Calculated properties

compound  space group  theory  enthalpy of formation [eV/atom]
Pb8Li6NaCl24  C2  HSE  -1.42